DFT results

| Compound | Case | Theory | Remark | Electron-impact ionization rate constant (Maxwellian EEDF, T_e = 2 eV) [m³/s] | Electron-impact ionization rate constant (Maxwellian EEDF, T_e = 3 eV) [m³/s] | Electron-impact ionization rate constant (Maxwellian EEDF, T_e = 5 eV) [m³/s] | Electron-impact ionization rate constant (Maxwellian EEDF, T_e = 10 eV) [m³/s] |
|---|---|---|---|---|---|---|---|
| gaseous P(OH) | name: hydroxophosphorus | binary-encounter-Bethe (BEB) theory on Hartree-Fock orbitals with an ωB97M-V threshold | not checked against measurements | 2.8e-16 | 1.7e-15 | 9.1e-15 | 4.1e-14 |
| gaseous c-C3H6 | name: cyclopropane | binary-encounter-Bethe (BEB) theory on Hartree-Fock orbitals with an ωB97M-V threshold | not checked against measurements | 1.5e-16 | 1.4e-15 | 9.5e-15 | 5.2e-14 |
| gaseous ReO3(NH2) | name: amidotrioxorhenium | binary-encounter-Bethe (BEB) theory on Hartree-Fock orbitals with an ωB97M-V threshold | not checked against measurements; Hartree-Fock's electronic state may differ from DFT's | 7.2e-17 | 8.3e-16 | 7.3e-15 | 4.9e-14 |
| gaseous Nb(SH)4 | name: tetrakis(sulfanyl)niobium | binary-encounter-Bethe (BEB) theory on Hartree-Fock orbitals with an ωB97M-V threshold | not checked against measurements; Hartree-Fock's electronic state may differ from DFT's | 7.7e-16 | 5.6e-15 | 3.3e-14 | 1.6e-13 |
| gaseous RuH2Cl | name: chlorodihydridoruthenium | binary-encounter-Bethe (BEB) theory on Hartree-Fock orbitals with an ωB97M-V threshold | not checked against measurements; Hartree-Fock's electronic state may differ from DFT's; a species has a lower, rearranged form | 2.7e-16 | 2.2e-15 | 1.4e-14 | 7e-14 |
| gaseous n-Si4H10 | name: tetrasilane | binary-encounter-Bethe (BEB) theory on Hartree-Fock orbitals with an ωB97M-V threshold | not checked against measurements | 4.6e-16 | 3.9e-15 | 2.6e-14 | 1.3e-13 |
| gaseous AlCl2(Me-amd) | name: dichloro(N,N'-dimethylacetamidinato)aluminium | binary-encounter-Bethe (BEB) theory on Hartree-Fock orbitals with an ωB97M-V threshold | not checked against measurements | 4.7e-16 | 3.9e-15 | 2.6e-14 | 1.4e-13 |
| gaseous Sc(NCO)3 | name: tris(isocyanato)scandium | binary-encounter-Bethe (BEB) theory on Hartree-Fock orbitals with an ωB97M-V threshold | not checked against measurements; Hartree-Fock's electronic state may differ from DFT's | 1.5e-16 | 1.6e-15 | 1.3e-14 | 7.9e-14 |
| gaseous TaO2H | name: hydridodioxotantalum | binary-encounter-Bethe (BEB) theory on Hartree-Fock orbitals with an ωB97M-V threshold | not checked against measurements; Hartree-Fock's electronic state may differ from DFT's | 1.1e-16 | 1.1e-15 | 8.6e-15 | 4.8e-14 |
| gaseous Ta(iPr)Cl4 | name: tetrachloro(isopropyl)tantalum | binary-encounter-Bethe (BEB) theory on Hartree-Fock orbitals with an ωB97M-V threshold | not checked against measurements; Hartree-Fock's electronic state may differ from DFT's | 3.2e-16 | 3.3e-15 | 2.6e-14 | 1.5e-13 |
| gaseous MoBr2(CO) | name: dibromo(carbonyl)molybdenum | binary-encounter-Bethe (BEB) theory on Hartree-Fock orbitals with an ωB97M-V threshold | not checked against measurements; Hartree-Fock's electronic state may differ from DFT's | 6.1e-16 | 4.4e-15 | 2.6e-14 | 1.2e-13 |
| gaseous CaMe2 | name: dimethylcalcium | binary-encounter-Bethe (BEB) theory on Hartree-Fock orbitals with an ωB97M-V threshold | not checked against measurements | 1e-15 | 5.6e-15 | 2.6e-14 | 1e-13 |